HSE06 gives antimony-site lead (PbSb) in Ni$_3$Sb [Pm-3n] (1 in 8) an electronic DOS in a window of about ±0.4 eV centered on the Fermi energy of 0.591 states/eV per atom. HISS gives neutral silicon on the magnesium site (SiMg) in NiMgSi [I4/mmm] (30-atom cell) an electronic DOS in a window of about ±0.4 eV centered on the Fermi energy of 0.272 states/eV per atom. r2SCAN gives a neutral H interstitial in Zr6RuSn2 [P-62m] (27-atom cell) an electronic DOS in a window of about ±0.4 eV centered on the Fermi energy of 0.885 states/eV per atom. r2SCAN gives germanium-site aluminum (AlGe) (site 1 of 5) in GaTi$_4$Ge$_7$ [C2] (1 in 28) an electronic DOS in a window of about ±0.4 eV centered on the Fermi energy of 0.293 states/eV per atom. r²SCAN+D3(BJ) predicts that MgAgBi [P4/nmm] has an electronic DOS in a window of about ±0.4 eV centered on the Fermi energy of 0.175 states/eV per atom. HSE06+D3(BJ) predicts that a neutral missing tellurium atom (VTe) (next to 3 Zr) in TaZr$_3$Te$_8$ [R-3m] (24-atom cell) has an electronic DOS in a window of about ±0.4 eV centered on the Fermi energy of 0.429 states/eV per atom. r²SCAN+rVV10 gives hafnium-site vanadium in SnHfSe$_2$Te$_2$ [P-3m1] (1 in 4) an electronic DOS in a window of about ±0.4 eV centered on the Fermi energy of 0.236 states/eV per atom, an electron spin polarization in an energy window around E$_F$ of 41.91 % and a largest atomic spin magnetic moment of 2.009 μB. PBEsol gives palladium-site nickel (NiPd) in Pt$_2$PdSrO$_6$ [Cmmm] (1 in 4) an electronic DOS in a window of about ±0.4 eV centered on the Fermi energy of 0.231 states/eV per atom.